According to r2SCAN+SOC, a neutral Se monovacancy (4-fold site) in GeSe in Cm, monoclinic (supercell size: 30 atoms, chemical potential limit: Ge-rich) (remark: doubtful: it includes the strain energy of another functional's geometry) has a formation energy of 1.64 eV.

At the OFR2 level, a neutral Ca monovacancy in AsCaCu in P31m, trigonal (relative to the pure elements, supercell of 27 atoms) (remark: doubtful: it includes the strain energy of another functional's geometry) shows a formation energy of 3.49 eV.

According to r2SCAN+SOC, a neutral Ca self-interstitial in Ca6PtRh in Amm2, orthorhombic (relative to the pure elements, supercell of 24 atoms) (remark: doubtful: it includes the strain energy of another functional's geometry) has a formation energy of 2.23 eV.

According to PBEsol, a neutral Ga monovacancy in GaRu3Ti2 in P4/mmm, tetragonal (relative to the pure elements, supercell of 24 atoms) has a formation energy of 3.67 eV.

According to r2SCAN, a neutral Mo monovacancy in Ge2Mo3SiTi3 in P31m, trigonal (relative to the pure elements, supercell of 27 atoms) has a formation energy of 1.50 eV.

At the r2SCAN level, a neutral Te vacancy (next to 4 Zn) in MgZn3SeTe3 in Cm (32-atom cell, from the pure elements) (remark: doubtful: it includes the strain energy of another functional's geometry) shows a formation energy of 3.57 eV.

At the PET-MAD-S 1.6 (machine-learned potential) level, neutral Ru on the Si site (next to 3 Ru and 6 Ta) in RuSiTa in P21/m, monoclinic (relative to the pure elements, supercell of 36 atoms) shows a formation energy of 2.69 eV.

At the r2SCAN level, a neutral H monovacancy in H4PtSr in Immm, orthorhombic (relative to the pure elements, supercell of 36 atoms) shows a formation energy of 1.37 eV.

According to AM05, neutral Mo on the Sn site (3-fold site) in MoS4Sn3Te4 in Cm, monoclinic (relative to the pure elements, supercell of 24 atoms) (remark: doubtful: it includes the strain energy of another functional's geometry) has a formation energy of -0.66 eV.

According to r2SCAN+rVV10, a neutral Sc-on-Fe antisite (site 1 of 2) in LaScFe2O6 in R3 (40-atom cell, from the pure elements) has a formation energy of -5.65 eV.

At the r2SCAN+SOC level, a neutral H interstitial in Hg4SSe2Te in I-42m, tetragonal (relative to the pure elements, supercell of 32 atoms) (remark: doubtful: it includes the strain energy of another functional's geometry) shows a formation energy of 0.73 eV.

According to PBEsol, neutral Sn on the Cl site in Cl3RbSn in R-3, rhombohedral (relative to the pure elements, supercell of 30 atoms) has a formation energy of 4.44 eV.

At the r2SCAN+rVV10 level, a neutral Al monovacancy in AlCrFe2 in P4/mmm, tetragonal (relative to the pure elements, supercell of 32 atoms) (remark: doubtful: the cells may be in different spin or electronic states, so their differences needn't come from the stated change) shows a formation energy of 2.43 eV.

According to HSE06, neutral Ca on the In site in Bi5Ca2In in I4/mmm, tetragonal (relative to the pure elements, supercell of 32 atoms) (remark: doubtful: it includes the strain energy of another functional's geometry) has a formation energy of -1.22 eV.

At the HSE06 level, a neutral P monovacancy (site 5 of 5) in ordered In0.2Ga0.8P in R3m, rhombohedral (relative to the pure elements, supercell of 30 atoms) (remark: doubtful: it includes the strain energy of another functional's geometry) shows a formation energy of 3.65 eV.

At the mBEEF level, a neutral Sc self-interstitial in OSc3Zr in Pm-3m, cubic (relative to the pure elements, supercell of 35 atoms) (remark: doubtful: it includes the strain energy of another functional's geometry) shows a formation energy of 3.80 eV.

At the PBEsol level, a neutral vanadium self-interstitial in Si6Ti3V4Zr3 in Amm2, orthorhombic (relative to the pure elements, supercell of 32 atoms) shows a formation energy of 2.16 eV.

According to PBEsol, neutral Te on the Ga site in AlGaIn2Te4 in I-42m, tetragonal (relative to the pure elements, supercell of 32 atoms) has a formation energy of 2.16 eV.

At the PBEsol level, a neutral Cu vacancy in CuFeI4 in C2 (36-atom cell, from the pure elements) shows a formation energy of 0.69 eV.

At the LDA level, a neutral Se vacancy (site 5 of 9) in Ta2Sn3SSe9 in P1 (30-atom cell, from the pure elements) (remark: doubtful: it includes the strain energy of another functional's geometry) shows a formation energy of 1.46 eV.

At the PET-OMat-S (machine-learned potential) level, a neutral Te vacancy (site 2 of 3) in TiPtSTe3 in P3m1 (24-atom cell, from the pure elements) (remark: doubtful: it includes the strain energy of another functional's geometry) shows a formation energy of 1.31 eV.

At the PBEsol level, a neutral In self-interstitial in Br3CsIn in R-3, rhombohedral (relative to the pure elements, supercell of 30 atoms) shows a formation energy of 1.06 eV.

At the r2SCAN+D3(BJ)-ATM level, a neutral Ba interstitial in Ba2AuP in R-3m (28-atom cell, from the pure elements) (remark: doubtful) shows a formation energy of 0.94 eV.

At the rSCAN level, a neutral O vacancy (2-fold site) in Ba2SrV2O8 in R-3m (26-atom cell, from the pure elements) (remark: doubtful: it includes the strain energy of another functional's geometry) shows a formation energy of 5.36 eV.